{"compound": "Sc4Zr", "space_group": "I4/m", "method": "HISS", "N(E) within ~0.2 eV of EF [states/eV per atom]": 0.909}
{"compound": "Ta8Au", "space_group": "I4/mmm", "system": "(001) surface, 3.4 Å film", "method": "r²SCAN", "N(E) within ~0.2 eV of EF [states/eV per atom]": 1.221}
{"compound": "(010) BaGaSnSb3 surface", "space_group": "P2_1/m", "system": "9.0 Å thick", "method": "GGA-PBEsol", "N(E) within ~0.2 eV of EF [states/eV per atom]": 0.231}
{"compound": "La3As2S", "space_group": "Immm", "method": "GAM", "N(E) within ~0.2 eV of EF [states/eV per atom]": 0.696}
{"compound": "Mg4IrCu2", "space_group": "R-3m", "system": "(0001) surface, 14.1 Å film", "method": "HSE", "N(E) within ~0.2 eV of EF [states/eV per atom]": 0.496}
{"compound": "(111) Hf6Zr2N surface", "space_group": "Fm-3m", "system": "10.3 Å thick", "method": "optB88-vdW", "N(E) within ~0.2 eV of EF [states/eV per atom]": 1.279}
{"compound": "(11-20) AlB2-type BaGa2 surface", "system": "13.1 Å thick", "method": "TM", "N(E) within ~0.2 eV of EF [states/eV per atom]": 0.856}
{"compound": "Ta8Co", "space_group": "I4/mmm", "method": "HSE", "N(E) within ~0.2 eV of EF [states/eV per atom]": 0.744}
{"compound": "ThPtAl", "space_group": "P-62m", "system": "(10-10) surface, 12.5 Å film", "method": "TASK", "N(E) within ~0.2 eV of EF [states/eV per atom]": 0.537}
{"compound": "TiNb2B2", "space_group": "P4/mbm", "method": "GGA-PBEsol", "N(E) within ~0.2 eV of EF [states/eV per atom]": 0.655, "shear modulus (VRH average) [GPa]": 161.1, "aggregate Young's modulus Y (VRH) [GPa]": 393.2, "C11 [GPa]": 451.6, "C12 [GPa]": 106.8, "C13 [GPa]": 144.4}
{"compound": "RhNi4", "space_group": "I4/m", "system": "(101) surface, 9.0 Å film", "method": "GGA-PBEsol", "N(E) within ~0.2 eV of EF [states/eV per atom]": 1.592, "spin polarization ratio near the Fermi energy [%]": -58.95, "maximum local spin moment [μ_B]": 0.829}
{"compound": "(110) ScMnRh2 surface", "space_group": "Fm-3m", "system": "6.5 Å thick", "method": "GGA-PBEsol", "N(E) within ~0.2 eV of EF [states/eV per atom]": 0.851, "spin polarization ratio near the Fermi energy [%]": 15.10, "maximum local spin moment [μ_B]": 3.900}
{"compound": "(100) GdPt2Ge2 surface", "space_group": "P4/nmm", "system": "6.4 Å thick", "method": "r²SCAN", "N(E) within ~0.2 eV of EF [states/eV per atom]": 0.567, "maximum local spin moment [μ_B]": 7.164}
{"compound": "(110) TaRu5Si4 surface", "space_group": "P4/mmm", "system": "8.2 Å thick", "method": "vdW-DF-C09", "N(E) within ~0.2 eV of EF [states/eV per atom]": 0.477}
{"compound": "WCr4", "space_group": "I4/m", "method": "r2SCAN-L", "N(E) within ~0.2 eV of EF [states/eV per atom]": 0.685}
{"compound": "(10-10) MgRh2 surface", "space_group": "P6_3/mmc", "system": "4.4 Å thick", "method": "rev-vdW-DF2", "N(E) within ~0.2 eV of EF [states/eV per atom]": 1.054}
{"compound": "(110) Ca4Au5In surface", "space_group": "P4/mmm", "system": "7.6 Å thick", "method": "HSE", "N(E) within ~0.2 eV of EF [states/eV per atom]": 0.458}
{"compound": "(101) Sc5Ru4Au surface", "space_group": "P4/mmm", "system": "9.4 Å thick", "method": "SOGGA", "N(E) within ~0.2 eV of EF [states/eV per atom]": 0.799}
{"compound": "Sc3RuPt2", "space_group": "P-3m1", "system": "(10-10) surface, 15.8 Å film", "method": "r²SCAN", "N(E) within ~0.2 eV of EF [states/eV per atom]": 0.501}
{"compound": "(10-11) TiMo2 surface", "space_group": "P-3m1", "system": "8.9 Å thick", "method": "MS-B86bl", "N(E) within ~0.2 eV of EF [states/eV per atom]": 1.206}
{"compound": "Pd4Cu5", "space_group": "Immm", "method": "r²SCAN", "N(E) within ~0.2 eV of EF [states/eV per atom]": 0.447}
{"compound": "(100) Ir8In surface", "space_group": "I4/mmm", "system": "8.2 Å thick", "method": "r2SCAN+SOC", "N(E) within ~0.2 eV of EF [states/eV per atom]": 1.276}
{"compound": "HfTiPdCu", "space_group": "P4mm", "method": "DFT-LDA", "N(E) within ~0.2 eV of EF [states/eV per atom]": 0.553}
{"compound": "PdNiSn2", "space_group": "P-3m1", "system": "(10-10) surface, 10.4 Å film", "method": "HSE", "remark": "doubtful", "N(E) within ~0.2 eV of EF [states/eV per atom]": 0.367}
{"compound": "(110) GdHg surface", "space_group": "Pm-3m", "system": "13.1 Å thick", "method": "r²SCAN", "N(E) within ~0.2 eV of EF [states/eV per atom]": 0.721, "spin polarization ratio near the Fermi energy [%]": 23.68, "maximum local spin moment [μ_B]": 7.503}
{"compound": "La2NiGaSi2", "space_group": "Imm2", "system": "(010) surface, 4.2 Å film", "method": "HSE", "N(E) within ~0.2 eV of EF [states/eV per atom]": 0.390}
{"compound": "MnFeSi2", "space_group": "P2_1", "method": "vdW-DF2", "N(E) within ~0.2 eV of EF [states/eV per atom]": 0.678, "spin polarization ratio near the Fermi energy [%]": -44.49, "maximum local spin moment [μ_B]": 0.740}
{"compound": "(001) RhAu8 surface", "space_group": "I4/mmm", "system": "6.1 Å thick", "method": "r²SCAN", "N(E) within ~0.2 eV of EF [states/eV per atom]": 0.550}
{"compound": "CaPtGa2", "system": "(010)-cut slab, thickness of about 10 Å, with substitution of the outermost Ca by Ba", "method": "DFT-LDA", "remark": "doubtful", "N(E) within ~0.2 eV of EF [states/eV per atom]": 0.485}
{"compound": "(110) RhAg8 surface", "space_group": "I4/mmm", "system": "12.0 Å thick", "method": "GGA-PBEsol", "N(E) within ~0.2 eV of EF [states/eV per atom]": 0.407}
{"compound": "Cs2WBr6", "space_group": "Fm-3m", "method": "HSE03", "N(E) within ~0.2 eV of EF [states/eV per atom]": 1.322}
{"compound": "(11-20) SrLaTeSe surface", "space_group": "R3m", "system": "11.0 Å thick", "method": "r2SCAN+rVV10", "N(E) within ~0.2 eV of EF [states/eV per atom]": 0.514}